BaCrSb2 (I4/mmm), -1.5% uniaxial strain along [001] / PBEsol / near-Fermi-level density of states (DOS, window half-width ≈ 0.2 eV): 0.763 states/eV per atom / maximum atom-resolved spin moment: 3.005 μ_B / strain energy per atom: 0.851 meV per atom / σ (uniaxial, tension positive): -0.561 GPa
La2GeMoN4 (P-6m2) / LAK / formation energy per atom: -0.4 eV per atom